DFT results

bare NiSi(010), in the setting Pnma, whose b is the shortest axis, surface Ni atom (bonded to H and 5 Si, and to Ge of the adsorbate; 0.2 Å above the adsorbate-free surface's top heavy atom) beside reacted GeH4 (split into GeH3 (on Ni and Si) and H (on Si)), coverage 0.89 per nm² / PBEsol ΔSCF on r²SCAN+rVV10 geometries (remark: its lab check passed, but had no case like this; the thin slab distorts; the surface is metastable, as it has a lower form; its calibration, in a metal, may not carry over; other products may be lower) / Ni 2p3/2 core-level binding energy (CLBE, Fermi-level reference, aligned to one measured peak) 853.11 eV
bare NiAl(110), surface Ni atom (bonded to 6 Al and 4 Ni, and to 2 Si of the adsorbate; 0.1 Å above the adsorbate-free surface's top heavy atom) beside intact adsorbed Si2H6, coverage 1.08 per nm² / r²SCAN ΔSCF on r²SCAN+rVV10 geometries (remark: its lab check passed, but had no case like this; partly dissociated, with a bond stretched by over 18%) / Ni 2p3/2 core-level binding energy (CLBE, Fermi-level reference, aligned to one measured peak) 853.50 eV / ΔEB(Ni 2p3/2) relative to the substrate line 0.63 eV / initial-state Ni 2p3/2 chemical shift referenced to the substrate signal 0.59 eV / final-state contribution to the Ni 2p3/2 core-level shift relative to the substrate peak 0.04 eV